DFT results

Calculations on a hafnium–nitrogen defect pair (Hf<sub>Zr</sub>–N<sub>O</sub>) in monoclinic zirconium dioxide (space group P2<sub>1</sub>/c) (charge +2, spin 1/2, on the O site with 3 Zr at a mean 2.09 Å, about C1 symmetry, nucleus: Zr with 7 O at 2.03 to 2.29 Å, 3.12 Å from the atom with the most spin) with r²SCAN on HSE06 geometries yield a C<sub>Q</sub>(⁹¹Zr) of -34.3 MHz and a net spin within the atom's Voronoi cell of 0.012 electrons.
With PBEsol on HSE06 geometries, we obtain for a magnesium–silicon defect pair (Mg<sub>Hf</sub>–Si<sub>Hf</sub>) in ordered Hf<sub>0.5</sub>Zr<sub>0.5</sub>O<sub>2</sub> (space group Pc) (polar orthorhombic phase, Hf and Zr in alternate (001) planes, charge -1, spin 1/2, about C1 symmetry, nucleus: Zr with 7 O at 2.10 to 2.22 Å, 2.15 Å from the atom with the most spin) (remark: this charge is never the stable one; the sign means little, as η is near 1) a C<sub>Q</sub>(⁹¹Zr) of -17.3 MHz.
Calculations on Zr on Mg's site in MgO (space group Fm-3m) (charge 0, spin 1, about D4h symmetry, nucleus: Zr with 6 O at 2.21 to 2.28 Å, part of the defect and with the most spin) with DFT-HSE06 (remark: not checked against measurements) yield a C<sub>Q</sub>(⁹¹Zr) of 20.6 MHz and an asymmetry of the EFG tensor of 0.00.
Calculations on a beryllium–zirconium defect pair (Be<sub>Ga</sub>–Zr<sub>Ga</sub>) in monoclinic gallium(III) oxide (charge +1, spin 1/2, on the Ga site with 4 O at a mean 1.84 Å and the Ga site with 6 O at a mean 2.00 Å, about C1 symmetry, nucleus: Zr with 6 O at 2.02 to 2.16 Å, part of the defect, 4.69 Å from the atom with the most spin) with DD-PBE0 on HSE06 geometries yield a C<sub>Q</sub>(⁹¹Zr) of -29.3 MHz and a net spin within the atom's Voronoi cell of 0.000 electrons.
With r²SCAN on HSE06 geometries, we obtain for a tantalum–zirconium defect pair (Ta<sub>Hf</sub>–Zr<sub>Hf</sub>) in baddeleyite-type hafnia (charge 0, spin 1/2, about C1 symmetry, nucleus: Zr with 7 O at 2.04 to 2.28 Å, part of the defect, 3.4 Å from the atom with the most spin) (remark: not checked against measurements) a C<sub>Q</sub>(⁹¹Zr) of -20.0 MHz.
Calculations on a sulfur–zirconium defect pair (S<sub>N</sub>–Zr<sub>Al</sub>) in wurtzite aluminum nitride (space group P6<sub>3</sub>mc) (charge -1, spin 1/2, about C1 symmetry, nucleus: Zr with 4 N at 2.13 to 2.50 Å and 1 S at 2.42 Å, part of the defect and with the most spin) with PBEsol on HSE06 geometries (remark: not checked against measurements; the ground state is unsure) yield a C<sub>Q</sub>(⁹¹Zr) of 4.81 MHz.
Calculations on Hf on Si's site next to Zr on Si's site in α-quartz SiO2 (space group P3221) (charge +1, spin 1/2, about C1 symmetry, nucleus: Zr with 6 O at 1.90 to 2.82 Å, part of the defect, 2.19 Å from the atom with the most spin) with r²SCAN on HSE06 geometries yield a C<sub>Q</sub>(⁹¹Zr) of -63.0 MHz and a net spin within the atom's Voronoi cell of -0.020 electrons.